Calculated properties

compound; space group; theory; remark; result
AlMn2Mo; P4/mmm; r2SCAN; doubtful; "elastic constant C12 118.5 GPa; elastic constant C13 83.69 GPa; elastic constant C33 190.7 GPa; elastic constant C44 85.55 GPa; largest spin moment on one atom 3.408 μB; Poisson's ratio (Hill average) 0.287"
HfNbMn2; P4/mmm; PBEsol; -; "elastic constant C12 113.8 GPa; elastic constant C13 116.2 GPa; elastic constant C33 373.2 GPa; elastic constant C44 58.47 GPa; largest spin moment on one atom 0.320 μB; Poisson's ratio (Hill average) 0.323"
FeMn2Ge; F-43m; PBEsol; doubtful; "elastic constant C12 173.9 GPa; elastic constant C44 166.0 GPa; largest spin moment on one atom 2.424 μB; Poisson's ratio (Hill average) 0.271; longitudinal speed of sound in a polycrystal 6.614 km/s; transverse speed of sound in a polycrystal 3.709 km/s"
Co2VMg; P4/mmm; PBEsol; -; "elastic constant C12 108.4 GPa; elastic constant C13 102.8 GPa; elastic constant C33 172.5 GPa; elastic constant C44 82.60 GPa; largest spin moment on one atom 0.498 μB; Poisson's ratio (Hill average) 0.284"
GaAu2Mn; Fm-3m; r2SCAN; -; "elastic constant C12 116.6 GPa; elastic constant C44 37.39 GPa; largest spin moment on one atom 4.267 μB; Poisson's ratio (Hill average) 0.446"
CuAuNi2; I-4m2; PBEsol; -; "elastic constant C12 184.4 GPa; elastic constant C13 170.8 GPa; elastic constant C33 253.9 GPa; elastic constant C44 89.36 GPa; largest spin moment on one atom 0.326 μB; Poisson's ratio (Hill average) 0.360"
AlFeMnTi; F-43m; PBEsol; -; "elastic constant C12 142.4 GPa; elastic constant C44 118.8 GPa; largest spin moment on one atom 1.571 μB; Poisson's ratio (Hill average) 0.283; longitudinal speed of sound in a polycrystal 7.103 km/s; transverse speed of sound in a polycrystal 3.907 km/s"
RhIr2Cr; I4/mmm; PBEsol; -; "elastic constant C12 247.4 GPa; elastic constant C13 215.6 GPa; elastic constant C33 496.9 GPa; elastic constant C44 252.4 GPa; largest spin moment on one atom 1.155 μB; Poisson's ratio (Hill average) 0.239"
NiFe2Mn; I4/mmm; PBEsol; doubtful; "elastic constant C12 190.1 GPa; elastic constant C13 129.8 GPa; elastic constant C33 269.2 GPa; elastic constant C44 163.9 GPa; largest spin moment on one atom 2.247 μB; Poisson's ratio (Hill average) 0.236"
AlCoIrV; F-43m; PBEsol; -; "elastic constant C12 201.3 GPa; elastic constant C44 138.8 GPa; largest spin moment on one atom 1.312 μB; Poisson's ratio (Hill average) 0.327; longitudinal speed of sound in a polycrystal 5.761 km/s; transverse speed of sound in a polycrystal 2.924 km/s"
CoPtPdNi; I-4m2; PBEsol; -; "elastic constant C12 183.7 GPa; elastic constant C13 189.2 GPa; elastic constant C33 312.8 GPa; elastic constant C44 140.1 GPa; largest spin moment on one atom 1.938 μB; Poisson's ratio (Hill average) 0.302"
ZnNi2Mn; I4/mmm; PBEsol; -; "elastic constant C12 102.3 GPa; elastic constant C13 166.2 GPa; elastic constant C33 215.0 GPa; elastic constant C44 130.3 GPa; largest spin moment on one atom 3.195 μB; Poisson's ratio (Hill average) 0.318"
AlPt2Mn; P4/mmm; r2SCAN; not the ground state; "elastic constant C12 98.60 GPa; elastic constant C13 148.7 GPa; elastic constant C33 266.5 GPa; elastic constant C44 89.85 GPa; largest spin moment on one atom 4.232 μB; Poisson's ratio (Hill average) 0.312"
NiPtFe2; R-3m; PBEsol; -; "elastic constant C12 149.9 GPa; elastic constant C13 132.0 GPa; elastic constant C33 388.4 GPa; elastic constant C44 76.81 GPa; largest spin moment on one atom 2.730 μB; Poisson's ratio (Hill average) 0.309"
RhCo; P4/mmm; BEEF-vdW; -; "elastic constant C12 75.86 GPa; elastic constant C13 152.0 GPa; elastic constant C33 258.1 GPa; elastic constant C44 131.6 GPa; largest spin moment on one atom 1.901 μB; Poisson's ratio (Hill average) 0.292"
GaCo2Ge; Fm-3m; PBEsol; -; "elastic constant C12 151.5 GPa; elastic constant C44 59.15 GPa; largest spin moment on one atom 0.627 μB; Poisson's ratio (Hill average) 0.360; longitudinal speed of sound in a polycrystal 5.398 km/s; transverse speed of sound in a polycrystal 2.527 km/s"
CuCoRhIr; P3m1; r2SCAN; -; "elastic constant C12 166.2 GPa; elastic constant C13 143.2 GPa; elastic constant C33 407.7 GPa; elastic constant C44 69.82 GPa; largest spin moment on one atom 2.163 μB; Poisson's ratio (Hill average) 0.311"
Mn2NbZr; Fm-3m; PBEsol; -; "elastic constant C12 111.5 GPa; elastic constant C44 44.80 GPa; largest spin moment on one atom 0.304 μB; Poisson's ratio (Hill average) 0.342; longitudinal speed of sound in a polycrystal 5.902 km/s; transverse speed of sound in a polycrystal 2.889 km/s"
CrMnRuSb; F-43m; PBEsol; doubtful; "elastic constant C12 148.2 GPa; elastic constant C44 115.1 GPa; largest spin moment on one atom 3.196 μB; Poisson's ratio (Hill average) 0.298; longitudinal speed of sound in a polycrystal 5.587 km/s; transverse speed of sound in a polycrystal 2.995 km/s"
NiFe2As; I4/mmm; PBEsol; -; "elastic constant C12 186.1 GPa; elastic constant C13 95.03 GPa; elastic constant C33 215.9 GPa; elastic constant C44 61.61 GPa; largest spin moment on one atom 2.370 μB; Poisson's ratio (Hill average) 0.355"
FeCoPd2; I4/mmm; PBEsol; -; "elastic constant C12 182.2 GPa; elastic constant C13 155.0 GPa; elastic constant C33 300.5 GPa; elastic constant C44 123.0 GPa; largest spin moment on one atom 3.032 μB; Poisson's ratio (Hill average) 0.295"
Fe3Mn; I4/mmm; PBEsol; doubtful; "elastic constant C12 206.9 GPa; elastic constant C13 147.8 GPa; elastic constant C33 343.8 GPa; elastic constant C44 216.3 GPa; largest spin moment on one atom 1.785 μB; Poisson's ratio (Hill average) 0.214"
TiCoNiGa; F-43m; PBEsol; -; "elastic constant C12 182.5 GPa; elastic constant C44 109.7 GPa; largest spin moment on one atom 0.144 μB; Poisson's ratio (Hill average) 0.371"
NiMgN; P4/mmm; r2SCAN; -; "elastic constant C12 74.21 GPa; elastic constant C13 64.83 GPa; elastic constant C33 545.5 GPa; elastic constant C44 51.98 GPa; largest spin moment on one atom 0.639 μB; Poisson's ratio (Hill average) 0.271"
CoIr2Mo; I4/mmm; PBEsol; -; "elastic constant C12 247.8 GPa; elastic constant C13 222.5 GPa; elastic constant C33 488.2 GPa; elastic constant C44 199.2 GPa; largest spin moment on one atom 1.064 μB; Poisson's ratio (Hill average) 0.266"
GaCuMn; P-6m2; PBEsol; -; "elastic constant C12 111.5 GPa; elastic constant C13 50.32 GPa; elastic constant C33 270.2 GPa; elastic constant C44 56.54 GPa; largest spin moment on one atom 2.949 μB; Poisson's ratio (Hill average) 0.271"
NiPdFe; I4mm; PBEsol; -; "elastic constant C12 100.2 GPa; elastic constant C13 170.2 GPa; elastic constant C33 278.6 GPa; elastic constant C44 119.5 GPa; largest spin moment on one atom 2.802 μB; Poisson's ratio (Hill average) 0.315"
LiTiFePt; F-43m; PBEsol; -; "elastic constant C12 119.2 GPa; elastic constant C44 67.22 GPa; largest spin moment on one atom 0.892 μB; Poisson's ratio (Hill average) 0.335; longitudinal speed of sound in a polycrystal 4.697 km/s; transverse speed of sound in a polycrystal 2.343 km/s"
NiCo3; I4/mmm; PBEsol; -; "elastic constant C12 193.3 GPa; elastic constant C13 190.5 GPa; elastic constant C33 340.5 GPa; elastic constant C44 175.7 GPa; largest spin moment on one atom 1.688 μB; Poisson's ratio (Hill average) 0.284"
CoCu; R-3m; PBEsol; -; "elastic constant C12 144.1 GPa; elastic constant C13 107.7 GPa; elastic constant C33 358.0 GPa; elastic constant C44 66.58 GPa; largest spin moment on one atom 1.602 μB; Poisson's ratio (Hill average) 0.309"
AlNiCoRu; I-4m2; PBEsol; -; "elastic constant C12 203.8 GPa; elastic constant C13 183.3 GPa; elastic constant C33 241.6 GPa; elastic constant C44 122.1 GPa; largest spin moment on one atom 1.285 μB; Poisson's ratio (Hill average) 0.353"
PdIr2Fe; R-3m; PBEsol; -; "elastic constant C12 186.1 GPa; elastic constant C13 149.5 GPa; elastic constant C33 509.7 GPa; elastic constant C44 116.5 GPa; largest spin moment on one atom 2.231 μB; Poisson's ratio (Hill average) 0.278"